Simulation summary

A neutral O vacancy (VO) (site 6 of 6) in HfZr<sub>3</sub>O<sub>8</sub> (Pmm2, No. 25) (24-atom cell, from the pure elements) was studied in MACE-MPA-0 (machine-learned potential), where its defect formation energy equals 5.72 eV. Within DFT (LDA), Ag<sub>3</sub>Cu<sub>3</sub>N<sub>2</sub> (P-4m2, No. 115) is found to have a computed widest gap near the Fermi level of 0.574 eV and a computed gap between filled and empty levels of 0.574 eV.